Calculated properties

| Crystal | Symmetry | Theory | Shear modulus [GPa] | Young's modulus [GPa] | Poisson ratio | Density [g/cm³] | Hydrostatic bulk modulus [GPa] | Universal anisotropy index |
|---|---|---|---|---|---|---|---|---|
| CLa$_6$OSn$_2$ | Fm$\bar{3}$m | r2SCAN | 40.3 | 101 | 0.26 | 6.72 | 69.8 | 0.09 |
| Ca$_2$Ga$_3$Ge | Pmm2 | r2SCAN | 43.2 | 103 | 0.19 | 4.43 | 52.2 | 0.80 |
| CuSc$_2$Si | Amm2 | r2SCAN | 58.2 | 145 | 0.24 | 4.12 | 93.5 | 0.62 |
| SiTi$_8$ | I4/mmm | r2SCAN | 50.2 | 132 | 0.32 | 4.61 | 121 | 0.69 |